Calculated properties

a learned potential, on a structure that the potential relaxed and DFT didn't run on Ca5LuSi2ON in P21/m finished: MLIP-relaxed volume (no DFT relaxation) = 20.60 Å³ per atom, formation energy from a machine-learning potential on its own relaxed structure without DFT relaxation = -1.276 eV/atom, ΔE_MLIP vs. competing phases (MLIP-relaxed, not DFT-relaxed) = 86 meV/atom
DFT-PBEsol run on trigonal Ag2CaMg2Pd in P-3m1, No. 164 finished: density = 5.98 g/cm3, density of states at the Fermi energy = 0.42 per eV per atom